DFT results

At the PBEsol on r2SCAN geometries level, Ni substituting for Cu at the unstable stacking fault for 1/2[1-10] slip on (110) in Cu (Fm-3m, #225) (remark: not checked against measurements) shows an E_seg at the site nearest the fault plane, negative for binding of 0.092 eV and a segregation energy at the lowest-energy site near the fault (negative = bound) of 0.000 eV. According to PBEsol on r2SCAN geometries, Ga substituting for Ru at the unstable stacking fault for 1/3[-12-10] slip on (10-10) in Ru (P63/mmc, #194) (remark: not checked against measurements) has an E_seg at the site nearest the fault plane, negative for binding of -0.402 eV and a segregation energy at the lowest-energy site near the fault (negative = bound) of -0.636 eV. According to r2SCAN (VASP), Pd_Sc at the (111) APB in Al3Sc (Pm-3m, #221) (rigid-body shift (1/2)[1-10]) (remark: not checked against measurements; the reference site may not be converged; a lower structure may be missing) has an E_seg at the site nearest the fault plane, negative for binding of -0.720 eV and a change in the fault energy per 1% of sites (of the Sc sites, estimated for a dilute random solution) of -8.3 mJ/m². According to DFT (r2SCAN), Cr on Al's site at the intrinsic stacking fault on (111) in Al (Fm-3m) (remark: not checked against measurements; the reference site may not be converged) has an E_seg at the site nearest the fault plane, negative for binding of 0.019 eV and a segregation energy at the lowest-energy site near the fault (negative = bound) of -0.015 eV. At the DFT (r2SCAN) level, Ag on Ir's site at the intrinsic stacking fault on (111) in Ir (Fm-3m) (remark: not checked against measurements) shows an E_seg at the site nearest the fault plane, negative for binding of -0.272 eV. At the PBEsol on r2SCAN geometries level, Ge substituting for Ta at the unstable stacking fault for 1/2[1-11] slip on (110) in Ta (Im-3m, #229) (remark: not checked against measurements) shows an E_seg at the site nearest the fault plane, negative for binding of -0.286 eV. According to DFT (r2SCAN), interstitial hydrogen at an intrinsic stacking fault on the (111) plane of GaSb (F-43m, #216) (in the q = +1 charge state) (remark: not checked against measurements) has a minimum segregation energy over sites in the planar fault, for the side of the polar fault on which the defect has the lower energy, negative if bound to the fault of -0.040 eV. At the r2SCAN (VASP) level, interstitial hydrogen at an intrinsic stacking fault on the (111) plane of GaP (F-43m, #216) (in the q = +1 charge state) (remark: not checked against measurements; uncertain by about 0.005 eV from the potential step across the fault) shows a minimum segregation energy over sites in the planar fault, for the side of the polar fault on which the defect has the lower energy, negative if bound to the fault of -0.055 eV. At the HSE06 on r2SCAN geometries level, Sb on Te's site at the intrinsic stacking fault on (111) in CdTe (F-43m) (charge -1) (remark: not checked against measurements) shows a dopant segregation energy at the site closest to the fault plane, taken from the side of the polar fault with the lower dopant energy, negative values meaning segregation is favored of 0.020 eV and a dopant segregation energy at the most favorable site near the fault, taken from the side of the polar fault with the lower dopant energy, negative values meaning segregation is favored of 0.005 eV. At the DFT (r2SCAN) level, W on Ni's site at the antiphase boundary on (110) in NiAl (Pm-3m) (with a shift of 1/2[1-11], after sliding sideways from the ideal structure) (remark: not checked against measurements) shows an E_seg at the site nearest the fault plane, negative for binding of -0.238 eV. At the PBEsol on r2SCAN geometries level, Fe substituting for Al at an IDB*-type inversion domain boundary on (10-10) in AlN (P63mc, #186) (in the q = 0 charge state) (remark: not checked against measurements) shows an E_seg at the site nearest the fault plane, negative for binding of -0.030 eV. According to r2SCAN+rVV10 on rescaled rev-vdW-DF2 geometries, Ta in place of one Ni atom in the top plane of the Ni-terminated δ-Ni2Si(100) surface (axes b < a < c) (remark: the same calculation in rev-vdW-DF2 missed its lab check on pure metals; run without spin, though it may be magnetic; reference state: run without spin, though it may be magnetic) has a segregation energy relative to the equivalent site 4.4 Å below the surface (negative if this site is favored) of 0.32 eV. According to PBEsol on r2SCAN geometries, Sb_P at the (110) APB in InP (F-43m, #216) (with an in-plane translation away from the ideal structure, q = 0) (remark: not checked against measurements; the reference site may not be converged) has an E_seg at the site nearest the fault plane, negative for binding of -0.138 eV. According to BEEF-vdW on rescaled rev-vdW-DF2 geometries, the Mo_Si defect 1.4 Å beneath the Si-terminated MnP-type RhSi(011) surface (lattice parameters b < a < c) (remark: the same calculation in rev-vdW-DF2 missed its lab check on pure metals; a whole plane shifted sideways, so it may depend on the slab's size; reference state: a whole plane shifted sideways, so it may depend on the slab's size) has a segregation energy relative to the equivalent site 4.2 Å below the surface (negative if this site is favored) of -0.23 eV. According to RPBE on r2SCAN geometries, Os solute atom at an Rh lattice site, coherent TB on (111), in Rh (Fm-3m, #225) (remark: not checked against measurements) has an E_seg at the site nearest the fault plane, negative for binding of -0.033 eV. According to PBEsol on rescaled r2SCAN geometries (VASP), In solute atom at an B lattice site, coherent TB on (111), in BP (F-43m, #216) (rotational twin, charge state 0) (remark: not checked against measurements) has an E_seg at the site nearest the fault plane, negative for binding of -0.181 eV. According to BEEF-vdW on rescaled rev-vdW-DF2 geometries, In in place of one Si atom 1.5 Å below the Si-terminated IrSi(011) surface (axes b < a < c) (remark: the same calculation in rev-vdW-DF2 missed its lab check on pure metals; metastable, as the impurity lies lower away from the site; reference state: a whole plane shifted sideways, so it may depend on the slab's size) has a segregation energy relative to the equivalent site 4.5 Å below the surface (negative if this site is favored) of 0.10 eV. At the HSE06 on r2SCAN geometries (VASP) level, interstitial H at the coherent twin boundary on (111) in Si (Fd-3m) (charge +1) (remark: not checked against measurements) shows an E_seg at the most favorable fault site, negative for attraction to the fault of -0.051 eV. According to PBEsol on r2SCAN geometries, substitutional Se solute on the N site at the (0001) growth fault (I1) in InN (P63mc, #186) (in the q = +1 charge state) (remark: not checked against measurements) has a dopant segregation energy at the site closest to the fault plane, taken from the side of the polar fault with the lower dopant energy, negative values meaning segregation is favored of 0.007 eV and a dopant segregation energy at the most favorable site near the fault, taken from the side of the polar fault with the lower dopant energy, negative values meaning segregation is favored of -0.029 eV. At the DFT (r2SCAN) level, aluminum at a substitutional gallium site at the extrinsic stacking fault on the (0001) plane in GaN (P63mc, #186) (in the q = 0 charge state) (remark: not checked against measurements) shows an E_seg at the site nearest the fault plane, negative for binding of 0.017 eV, a segregation energy at the lowest-energy site near the fault (negative = bound) of 0.002 eV and a Δγ per 1% of sites (dilute random solution estimate) of 0.8 mJ/m². At the r2SCAN (VASP) level, interstitial Cu at the intrinsic stacking fault on (111) in InSb (F-43m) (charge +1) (remark: not checked against measurements; a relaxation didn't converge; uncertain by about 0.005 eV from the potential step across the fault) shows a minimum segregation energy over sites in the planar fault, for the side of the polar fault on which the defect has the lower energy, negative if bound to the fault of -0.057 eV. According to HSE06 on r2SCAN geometries (VASP), nitrogen at a substitutional germanium site at the extrinsic stacking fault on the (111) plane in Ge (Fd-3m, #227) (in the q = +1 charge state) (remark: not checked against measurements) has an E_seg at the site nearest the fault plane, negative for binding of -0.012 eV and a segregation energy at the lowest-energy site near the fault (negative = bound) of -0.027 eV. According to HSE06 on r2SCAN geometries, Be solute atom at an Zn lattice site, coherent TB on (111), in SeZn (F-43m, #216) (rotational twin, charge state 0) (remark: not checked against measurements) has an E_seg at the site nearest the fault plane, negative for binding of 0.018 eV and a segregation energy at the lowest-energy site near the fault (negative = bound) of -0.002 eV. According to PBEsol on rescaled r2SCAN geometries (VASP), silicon at a substitutional gallium site at the extrinsic stacking fault on the (111) plane in AsGa (F-43m, #216) (in the q = +1 charge state) (remark: not checked against measurements; uncertain by about 0.005 eV from the potential step across the fault) has a dopant segregation energy at the site closest to the fault plane, taken from the side of the polar fault with the lower dopant energy, negative values meaning segregation is favored of -0.017 eV. At the PBEsol on r2SCAN geometries level, Fe solute atom at an B lattice site, coherent TB on (111), in BN (F-43m, #216) (rotational twin, charge state 0) (remark: not checked against measurements; the reference site may not be converged; the guest's magnetic state differs between sites; this method finds another magnetic state) shows an E_seg at the site nearest the fault plane, negative for binding of 0.142 eV and a segregation energy at the lowest-energy site near the fault (negative = bound) of 0.111 eV. According to RPBE on r2SCAN geometries, Pd solute atom at an Pt lattice site, coherent TB on (111), in Pt (Fm-3m, #225) (remark: not checked against measurements) has an E_seg at the site nearest the fault plane, negative for binding of -0.004 eV and a segregation energy at the lowest-energy site near the fault (negative = bound) of -0.011 eV. At the r2SCAN (VASP) level, Al substituting for Si at the (0001) triple Shockley-type stacking fault, (5,3) in Zhdanov notation, in CSi (P63mc, #186) (4H, Zhdanov sequence towards the Si face, q = -1) (remark: not checked against measurements; uncertain by about 0.01 eV from the potential step across the fault) shows a segregation energy (on the site nearest the fault plane, negative if bound, from the bulk's hexagonal site, from the side of the polar fault on which the guest's energy is lower) of 0.134 eV and a segregation energy (on the lowest site near the fault, negative if bound, from the bulk's hexagonal site, from the side of the polar fault on which the guest's energy is lower) of 0.067 eV. According to DFT (r2SCAN), Cr substituting for Ru at the unstable stacking fault for [001] slip on the (110) plane of AlRu (Pm-3m, #221) (remark: not checked against measurements; this method probably overstates the magnetism; the straight path's top, though a path that relaxes sideways is lower) has an E_seg at the site nearest the fault plane, negative for binding of -0.019 eV and a segregation energy at the lowest-energy site near the fault (negative = bound) of -0.091 eV. According to r2SCAN (VASP), Ge_Al at the ISF on the (111) plane in AlSb (F-43m, #216) (in the q = +1 charge state) (remark: not checked against measurements; uncertain by about 0.005 eV from the potential step across the fault) has a dopant segregation energy at the site closest to the fault plane, taken from the side of the polar fault with the lower dopant energy, negative values meaning segregation is favored of 0.009 eV and a dopant segregation energy at the most favorable site near the fault, taken from the side of the polar fault with the lower dopant energy, negative values meaning segregation is favored of 0.006 eV. According to RPBE on r2SCAN geometries, Zr on Os's site at the I2 stacking fault on (0001) in Os (P63/mmc) (remark: not checked against measurements) has an E_seg at the site nearest the fault plane, negative for binding of -0.644 eV. According to RPBE on rescaled r2SCAN geometries (VASP), interstitial hydrogen at an intrinsic stacking fault on the (111) plane of Au (Fm-3m, #225) (remark: not checked against measurements) has an E_seg at the most favorable fault site, negative for attraction to the fault of -0.028 eV. According to DFT (r2SCAN), Na replacing Cd at the I2 fault, (0001) plane, in CdS (P63mc, #186) (in the q = -1 charge state) (remark: not checked against measurements) has a dopant segregation energy at the site closest to the fault plane, taken from the side of the polar fault with the lower dopant energy, negative values meaning segregation is favored of 0.042 eV and a dopant segregation energy at the most favorable site near the fault, taken from the side of the polar fault with the lower dopant energy, negative values meaning segregation is favored of 0.010 eV.